Simulation summary

crystal & case & method & remark & calculated max. energy gap near EF [eV] & lab value \\
\hline
γ-tungstic oxide & substitutional Lu on the W site (LuW) (site 2 of 2), site fraction 1/8 & RS-DDH & doubtful & 2.000 & undoped WO3 (monoclinic, P21/c): band gap 2.8 eV \\